* Ge3SSe2 (C2/m): r2SCAN mean Ge-site bond distance (CN = 6) 2.774 Å
* Ge2S3Se (Pm): r²SCAN+rVV10 mean Ge-site bond distance (CN = 6) 2.443 Å